Computed values

Q: What does PBEsol give for a (010) slab of ordered In0.5Al0.5P (Pmc2_1, No. 26) (13.8 Å thick film)?
A: The conduction band minimum below the vacuum level is 4.0 eV.

Q: What does r2SCAN give for MgZnCdO3 (Cm, No. 8)?
A: The ΔEf is -1.9 eV atom⁻¹.